{"formula": "tetragonal zirconium(IV) silicate", "sg": "I41/amd", "case": "P-on-Zr substitution", "xc": "DD-RSH-CAM", "nearest-neighbor P-O distance (charge state -3) [angstrom]": 1.74, "displacement of P from the lattice site in charge state -3 [angstrom]": 0.59}
{"formula": "hafnon (hafnium(IV) silicate)", "case": "P-on-Hf substitution", "xc": "DD-RSH-CAM", "nearest-neighbor P-O distance (charge state +1) [angstrom]": 1.60, "displacement of P from the lattice site in charge state +1 [angstrom]": 0.88, "nearest-neighbor P-O distance (charge state -1) [angstrom]": 1.68, "displacement of P from the lattice site in charge state -1 [angstrom]": 0.63, "nearest-neighbor P-O distance (charge state -2) [angstrom]": 1.75, "displacement of P from the lattice site in charge state -2 [angstrom]": 0.46}
{"formula": "ferroelectric lithium metatantalate", "case": "P at an interstitial site", "xc": "r2SCAN", "nearest-neighbor P-O distance (charge state +5) [angstrom]": 1.73, "nearest-neighbor P-O distance (charge state +3) [angstrom]": 1.66, "nearest-neighbor P-O distance (charge state -1) [angstrom]": 1.79, "nearest-neighbor P-Li distance (charge state -3) [angstrom]": 2.27}
{"formula": "rutile (titanium(IV) oxide)", "case": "P-on-Ti substitution", "xc": "r2SCAN", "nearest-neighbor P-O distance (charge state +1) [angstrom]": 1.71, "displacement of P from the lattice site in charge state +1 [angstrom]": 0.01, "nearest-neighbor P-O distance (charge state 0) [angstrom]": 1.70, "displacement of P from the lattice site in charge state 0 [angstrom]": 0.04}
{"formula": "wurtzite BeO", "sg": "P63mc", "case": "interstitial P", "xc": "HSE06", "remark": "the guest may have taken a host atom's site; this charge state isn't settled", "nearest-neighbor P-O distance (charge state +3) [angstrom]": 1.61, "nearest-neighbor P-Be distance (charge state -3) [angstrom]": 1.91}
{"formula": "cubic yttrium sesquioxide", "sg": "Ia-3", "case": "P at an interstitial site", "xc": "DD-RSH-CAM", "nearest-neighbor P-O distance (charge state +5) [angstrom]": 1.52, "nearest-neighbor P-O distance (charge state +3) [angstrom]": 1.59, "nearest-neighbor P-O distance (charge state +1) [angstrom]": 1.63, "nearest-neighbor P-O distance (charge state -1) [angstrom]": 1.66, "nearest-neighbor P-Y distance (charge state -3) [angstrom]": 2.48}
{"formula": "sapphire (aluminum(III) oxide)", "case": "P-on-Al substitution", "xc": "r2SCAN", "nearest-neighbor P-O distance (charge state -2) [angstrom]": 1.93, "displacement of P from the lattice site in charge state -2 [angstrom]": 0.86, "nearest-neighbor P-O distance (charge state -4) [angstrom]": 1.72, "displacement of P from the lattice site in charge state -4 [angstrom]": 1.26}
{"formula": "rhombohedral YOF", "sg": "R-3m", "case": "P on O's site", "xc": "r2SCAN", "nearest-neighbor P-O distance (charge state +5) [angstrom]": 1.57, "displacement of P from the lattice site in charge state +5 [angstrom]": 0.78, "nearest-neighbor P-O distance (charge state +3) [angstrom]": 1.66, "displacement of P from the lattice site in charge state +3 [angstrom]": 0.71, "nearest-neighbor P-O distance (charge state +1) [angstrom]": 1.80, "displacement of P from the lattice site in charge state +1 [angstrom]": 0.51}
{"formula": "orthorhombic ordered Hf0.5Zr0.5O2", "sg": "Cmmm", "case": "P-on-Hf substitution", "xc": "r2SCAN", "nearest-neighbor P-O distance (charge state +1) [angstrom]": 1.57, "displacement of P from the lattice site in charge state +1 [angstrom]": 0.66, "nearest-neighbor P-O distance (charge state -1) [angstrom]": 1.68, "displacement of P from the lattice site in charge state -1 [angstrom]": 0.54}
{"formula": "cubic strontium titanium trioxide", "case": "P at an interstitial site", "xc": "HSE06", "remark": "this charge state isn't settled", "nearest-neighbor P-O distance (charge state +5) [angstrom]": 1.52, "nearest-neighbor P-O distance (charge state +3) [angstrom]": 1.61, "nearest-neighbor P-O distance (charge state -1) [angstrom]": 1.68}
{"formula": "hexagonal lanthanum sesquioxide", "case": "P at an interstitial site", "xc": "DD-RSH-CAM", "remark": "this charge state isn't settled", "nearest-neighbor P-O distance (charge state +5) [angstrom]": 1.51, "nearest-neighbor P-O distance (charge state +3) [angstrom]": 1.58, "nearest-neighbor P-O distance (charge state -1) [angstrom]": 1.65}
{"formula": "tetragonal PbTiO3", "sg": "P4mm", "case": "P on O's site, on the 1b site with 1 Ti neighbours at a mean 1.76 Å", "xc": "r2SCAN", "nearest-neighbor P-O distance (charge state +7) [angstrom]": 1.54, "displacement of P from the lattice site in charge state +7 [angstrom]": 2.58, "nearest-neighbor P-Ti distance (charge state -1) [angstrom]": 2.25, "displacement of P from the lattice site in charge state -1 [angstrom]": 0.08}